[DFT-HSE06] SrCaH4, (010) film, about 14 Å thick (on the ordered crystal's own axes), with Cl for the outermost H: theoretical energy band gap = 4.22 eV
[DFT-PBEsol] A15 GeNb₃ (Pm3̄n, No. 223): theoretical energy band gap = 0.00 eV [experiment: band gap = 0 eV (A15, a metal, no gap)]